DFT results

We ran DFT-PBEsol on ordered Mg0.4Zn0.6Te in I4/mmm and found that its electronic DOS in a window of about ±0.2 eV centered on the Fermi energy is 0.363 states/eV per atom. We ran DFT (LDA) on L12 NbIr3 (under uniaxial strain of +2% in the [111] direction) and found that its electronic DOS in a window of about ±0.2 eV centered on the Fermi energy is 0.418 states/eV per atom and its mean Fermi velocity ⟨v_F⟩ is 5.926 10⁵ m/s. When scandium germanide (Sc2Ge) in P-3m1 is calculated with optPBE-vdW, the electronic DOS in a window of about ±0.2 eV centered on the Fermi energy is 1.345 states/eV per atom, the mean Fermi velocity ⟨v_F⟩ is 1.848 10⁵ m/s, the elastic modulus C11 is 68.90 GPa, the elastic modulus C12 is 29.54 GPa, the elastic modulus C13 is 30.59 GPa and the elastic modulus C33 is 52.36 GPa. When dinickel germanide in P63/mmc (+2% biaxial (0001) strain at constant perpendicular cell length) is calculated with MS-PBEl, the electronic DOS in a window of about ±0.2 eV centered on the Fermi energy is 0.620 states/eV per atom, the strain energy is 15.19 meV/atom and the ⟨σ_∥⟩ (tension positive) is 9.453 GPa. When barium lanthanum copper germanide (BaLaCu2Ge2) in P-3m1 is calculated with DFT-PBEsol, the electronic DOS in a window of about ±0.2 eV centered on the Fermi energy is 0.583 states/eV per atom, the arithmetic mean of the Voigt and Reuss shear moduli is 29.36 GPa, the aggregate Young's modulus Y (VRH) is 76.64 GPa, the elastic modulus C11 is 112.8 GPa, the elastic modulus C12 is 51.89 GPa and the elastic modulus C13 is 45.19 GPa. We ran DFT-r2SCAN on PdNi2Al3 in P4/mmm and found that its electronic DOS in a window of about ±0.2 eV centered on the Fermi energy is 0.374 states/eV per atom, its free-carrier plasma energy averaged over all directions is 6.992 eV, its ω_p (basal plane) is 7.213 eV, its Drude plasma frequency for light polarized along c is 6.528 eV, its product of resistivity and electron mean free path, averaged over directions is 8.295 10⁻¹⁶ Ω m² and its basal-plane ρλ is 7.666 10⁻¹⁶ Ω m². We ran DFT-HSE06 on ordered In0.5Al0.5Bi in Pmmn and found that its electronic DOS in a window of about ±0.2 eV centered on the Fermi energy is 0.359 states/eV per atom. When dicopper antimonide in Fm-3m is calculated with WC, the electronic DOS in a window of about ±0.2 eV centered on the Fermi energy is 0.368 states/eV per atom and the mean Fermi velocity ⟨v_F⟩ is 9.187 10⁵ m/s.